First-principles data

a-InGaO (In:Ga = 3:1), Ga atom (bonded to 4 O; 3.96 Å from the defect) at interstitial H (charge +1; as a hydroxyl; nearest metals In at 2.5 Å, In at 2.7 Å, In at 2.7 Å, In at 2.9 Å and In at 3.0 Å) by LAK on r2SCAN geometries (remark: such values missed their lab check; a learned potential made the glass; includes a lasting rearrangement of the glass) → nuclear quadrupole coupling constant C_Q of ⁷¹Ga 31.1 MHz
AlBr3⁻ formation through loss of neutral CO in DEA to gaseous AlBr3(CO) by B2GP-PLYP-D3(BJ)//ωB97X-D3(BJ) (remark: not checked against measurements) → thermochemical threshold at 0 K -1.02 eV
OH-terminated α-cristobalite SiO2(101) bearing 4.9 single Si–OH groups per square nanometer, N atom (in Cl2H3HfN2; bonded to 2 H, N and Hf) of the adsorbed product of the step O-HfCl3* + N2H4 → O-HfCl2(NHNH2)* + HCl (earlier: HfCl4 binds at O-H and loses Cl as HCl), coverage 0.61 × 10¹⁴ cm⁻² by r2SCAN on r2SCAN+rVV10 geometries (remark: the product may have lower forms) → atoms-in-molecules (AIM) charge on N in the ground state -0.91 e, q_Bader(N) with the core hole (hole charge included) -0.99 e, Bader electron gain ΔN of the adsorbate in response to core ionization (overestimates the transferred charge) 0.15
isolated Cu atom on suspended single-layer h-BN containing a hexavacancy whose 6 edge atoms are each passivated by one H, as-landed position, N_sheet = 72 with PBC by r2SCAN+rVV10 → top filled electronic level, measured from the vacuum level on the side where the atom sits -4.47 eV, energy of the lowest unoccupied state referenced to the atom-side vacuum level -3.14 eV